Simulation summary

r2SCAN+rVV10 predicts that SbSe₄Sn (#12) has a ⟨q_Bader⟩(Sn) of 1.34 e, a ⟨q_Bader⟩(Sb) of 1.11 e and a ⟨q_Bader⟩(Se) of -0.61 e. r2SCAN predicts that IrRu₃ (#194) has a ⟨q_Bader⟩(Ru) of 0.14 e and a ⟨q_Bader⟩(Ir) of -0.41 e.